Calculated properties

crystal & symmetry & case & method & remark & enthalpy relative to the P6/mmm phase [meV per atom] \\
\hline
fcc titanium & - & at 2 GPa & PBEsol & doubtful: it includes the strain energy of another functional's geometry & 72.70 \\
WS3 & Pm-3m & at 4 GPa & PET-OMat-S (machine-learned potential) & - & -1.80 \\